{"formula": "zinc-blende GaAs", "sg": "F-43m", "case": "Ta_Ga, charge +1, 1 unpaired electron, no free-carrier scattering, 1e20 defects/cm³", "xc": "HSE06 (partly with r2SCAN force constants) + T-matrix and Boltzmann transport", "remark": "the same calculation in r2SCAN missed its lab check on dopants that give free carriers; the defect's scattering is probably a little low; leaves out scattering by the defect's spin or reorientation; from a small supercell, whose images affect the defect strongly; rough, as its distortion may be an artifact of one k-point; the force constants are rough", "mean phonon-defect scattering rate from the force-constant change alone (0.5 THz) [ns⁻¹]": 0.077, "mean phonon-defect scattering rate from the force-constant change alone (1 THz) [ns⁻¹]": 1.9, "mean phonon-defect scattering rate from the force-constant change alone (1.5 THz) [ns⁻¹]": 23, "mean phonon-defect scattering rate from the force-constant change alone (2 THz) [ns⁻¹]": 69, "mean phonon-defect scattering rate from the force-constant change alone (3 THz) [ns⁻¹]": 42, "mean phonon-defect scattering rate from the force-constant change alone (4 THz) [ns⁻¹]": 6.2}
{"formula": "wurtzite ZnO", "case": "Cr_Zn, charge +1, 3 unpaired electrons, no free-carrier scattering, 1e20 defects/cm³", "xc": "PBEsol (partly with r2SCAN force constants) + T-matrix and Boltzmann transport", "remark": "the same calculation in r2SCAN missed its lab check on dopants that give free carriers; the defect's scattering is probably a little low; leaves out scattering by the defect's spin or reorientation; the longest shear waves are probably too slow; the force constants are rough; sensitive to a small gap between the defect's levels", "mean phonon-defect scattering rate from the force-constant change alone (0.5 THz) [ns⁻¹]": 0.11, "mean phonon-defect scattering rate from the force-constant change alone (1 THz) [ns⁻¹]": 2.3}
{"formula": "rhombohedral Ga1 In1 O4 Zn1", "sg": "R3m", "case": "Sc_Ga, ordered model, neutral, 1e20 defects/cm³", "xc": "r2SCAN + T-matrix and Boltzmann transport", "remark": "this method missed its lab check; the real, disordered material conducts heat much less well", "mean phonon-defect scattering rate from the force-constant change alone (1.5 THz) [ns⁻¹]": 0.14, "mean phonon-defect scattering rate from the force-constant change alone (2 THz) [ns⁻¹]": 0.63}
{"formula": "cubic AlP", "case": "F_i, charge -1, no free-carrier scattering, 1e20 defects/cm³", "xc": "HSE06 (partly with r2SCAN force constants) + T-matrix and Boltzmann transport", "remark": "the same calculation in r2SCAN missed its lab check on dopants that give free carriers; the defect's scattering is probably a little low; rough, as an atom is too loosely held to be harmonic", "mean phonon-defect scattering rate from the force-constant change alone (1 THz) [ns⁻¹]": 0.34, "mean phonon-defect scattering rate from the force-constant change alone (1.5 THz) [ns⁻¹]": 7.3, "mean phonon-defect scattering rate from the force-constant change alone (2 THz) [ns⁻¹]": 85, "mean phonon-defect scattering rate from the force-constant change alone (3 THz) [ns⁻¹]": 120, "mean phonon-defect scattering rate from the force-constant change alone (4 THz) [ns⁻¹]": 100, "mean phonon-defect scattering rate from the force-constant change alone (6 THz) [ns⁻¹]": 61}
{"formula": "β-Ga2O3", "case": "W_Ga, octahedral Ga site, charge +2, 1 unpaired electron, no free-carrier scattering, 1e20 defects/cm³", "xc": "r2SCAN + T-matrix and Boltzmann transport", "remark": "this method missed its lab check on dopants that give free carriers; the defect's scattering is probably a little low; leaves out scattering by the defect's spin or reorientation", "mean phonon-defect scattering rate from the force-constant change alone (1.5 THz) [ns⁻¹]": 1.5, "mean phonon-defect scattering rate from the force-constant change alone (2 THz) [ns⁻¹]": 9.4, "mean phonon-defect scattering rate from the force-constant change alone (3 THz) [ns⁻¹]": 79, "mean phonon-defect scattering rate from the force-constant change alone (4 THz) [ns⁻¹]": 67, "mean phonon-defect scattering rate from the force-constant change alone (6 THz) [ns⁻¹]": 64}
{"formula": "wurtzite GaN", "case": "Pb_Ga, charge -1, no free-carrier scattering, 1e20 defects/cm³", "xc": "PBEsol (partly with r2SCAN force constants) + T-matrix and Boltzmann transport", "remark": "the same calculation in r2SCAN missed its lab check on dopants that give free carriers; the defect's scattering is probably a little low", "mean phonon-defect scattering rate from the force-constant change alone (1 THz) [ns⁻¹]": 0.23, "mean phonon-defect scattering rate from the force-constant change alone (1.5 THz) [ns⁻¹]": 1.5, "mean phonon-defect scattering rate from the force-constant change alone (2 THz) [ns⁻¹]": 9.0, "mean phonon-defect scattering rate from the force-constant change alone (3 THz) [ns⁻¹]": 150, "mean phonon-defect scattering rate from the force-constant change alone (4 THz) [ns⁻¹]": 65, "mean phonon-defect scattering rate from the force-constant change alone (6 THz) [ns⁻¹]": 52}
{"formula": "2H-AlN", "case": "Pd_Al, charge -3, no free-carrier scattering, 1e20 defects/cm³", "xc": "PBEsol (partly with r2SCAN force constants) + T-matrix and Boltzmann transport", "remark": "the same calculation in r2SCAN missed its lab check on dopants that give free carriers; the defect's scattering is probably a little low; from a small supercell, whose images affect the defect strongly; rough, as an atom is too loosely held to be harmonic", "mean phonon-defect scattering rate from the force-constant change alone (2 THz) [ns⁻¹]": 2.8, "mean phonon-defect scattering rate from the force-constant change alone (3 THz) [ns⁻¹]": 7.3, "mean phonon-defect scattering rate from the force-constant change alone (4 THz) [ns⁻¹]": 23, "mean phonon-defect scattering rate from the force-constant change alone (6 THz) [ns⁻¹]": 240, "mean phonon-defect scattering rate from the force-constant change alone (8 THz) [ns⁻¹]": 190, "mean phonon-defect scattering rate from the force-constant change alone (12 THz) [ns⁻¹]": 160}
{"formula": "ZnTe", "sg": "F-43m", "case": "interstitial H, charge -1, no free-carrier scattering, 1e20 defects/cm³", "xc": "HSE06 (partly with r2SCAN force constants) + T-matrix and Boltzmann transport", "remark": "the same calculation in r2SCAN missed its lab check on dopants that give free carriers; the defect's scattering is probably a little low; rough, as an atom is too loosely held to be harmonic", "mean phonon-defect scattering rate from the force-constant change alone (0.5 THz) [ns⁻¹]": 1.7, "mean phonon-defect scattering rate from the force-constant change alone (1 THz) [ns⁻¹]": 18, "mean phonon-defect scattering rate from the force-constant change alone (1.5 THz) [ns⁻¹]": 51, "mean phonon-defect scattering rate from the force-constant change alone (2 THz) [ns⁻¹]": 59}
{"formula": "zinc-blende BP", "sg": "F-43m", "case": "interstitial As, charge +1, no free-carrier scattering, 1e20 defects/cm³", "xc": "r2SCAN + T-matrix and Boltzmann transport", "remark": "this method missed its lab check on dopants that give free carriers", "mean phonon-defect scattering rate from the force-constant change alone (1.5 THz) [ns⁻¹]": 0.42, "mean phonon-defect scattering rate from the force-constant change alone (2 THz) [ns⁻¹]": 1.6, "mean phonon-defect scattering rate from the force-constant change alone (3 THz) [ns⁻¹]": 19, "mean phonon-defect scattering rate from the force-constant change alone (4 THz) [ns⁻¹]": 260, "mean phonon-defect scattering rate from the force-constant change alone (6 THz) [ns⁻¹]": 160, "mean phonon-defect scattering rate from the force-constant change alone (8 THz) [ns⁻¹]": 130}
{"formula": "zinc-blende ZnSe", "case": "Fe_i, charge +1, 3 unpaired electrons, no free-carrier scattering, 1e20 defects/cm³", "xc": "PBEsol (partly with r2SCAN force constants) + T-matrix and Boltzmann transport", "remark": "the same calculation in r2SCAN missed its lab check on dopants that give free carriers; the defect's scattering is probably a little low; leaves out scattering by the defect's spin or reorientation", "mean phonon-defect scattering rate from the force-constant change alone (0.5 THz) [ns⁻¹]": 0.19, "mean phonon-defect scattering rate from the force-constant change alone (1 THz) [ns⁻¹]": 8.1, "mean phonon-defect scattering rate from the force-constant change alone (1.5 THz) [ns⁻¹]": 58, "mean phonon-defect scattering rate from the force-constant change alone (2 THz) [ns⁻¹]": 47, "mean phonon-defect scattering rate from the force-constant change alone (3 THz) [ns⁻¹]": 30}
{"formula": "alpha-Al2O3", "sg": "R-3c", "case": "Ta on Al's site, neutral, 2 unpaired electrons, 1e20 defects/cm³", "xc": "HSE06 (partly with r2SCAN force constants) + T-matrix and Boltzmann transport", "remark": "the same calculation in r2SCAN missed its lab check; leaves out scattering by the defect's spin or reorientation; the force constants are rough", "mean phonon-defect scattering rate from the force-constant change alone (2 THz) [ns⁻¹]": 1.2, "mean phonon-defect scattering rate from the force-constant change alone (3 THz) [ns⁻¹]": 6.9, "mean phonon-defect scattering rate from the force-constant change alone (4 THz) [ns⁻¹]": 25, "mean phonon-defect scattering rate from the force-constant change alone (6 THz) [ns⁻¹]": 100, "mean phonon-defect scattering rate from the force-constant change alone (8 THz) [ns⁻¹]": 120, "mean phonon-defect scattering rate from the force-constant change alone (12 THz) [ns⁻¹]": 140}
{"formula": "zinc-blende InP", "sg": "F-43m", "case": "W_In, neutral, 1 unpaired electron, 1e20 defects/cm³", "xc": "HSE06 (partly with r2SCAN force constants) + T-matrix and Boltzmann transport", "remark": "the same calculation in r2SCAN missed its lab check; leaves out scattering by the defect's spin or reorientation; from a small supercell, whose images affect the defect strongly", "mean phonon-defect scattering rate from the force-constant change alone (0.5 THz) [ns⁻¹]": 0.020, "mean phonon-defect scattering rate from the force-constant change alone (1 THz) [ns⁻¹]": 0.65, "mean phonon-defect scattering rate from the force-constant change alone (1.5 THz) [ns⁻¹]": 14, "mean phonon-defect scattering rate from the force-constant change alone (2 THz) [ns⁻¹]": 54, "mean phonon-defect scattering rate from the force-constant change alone (3 THz) [ns⁻¹]": 67}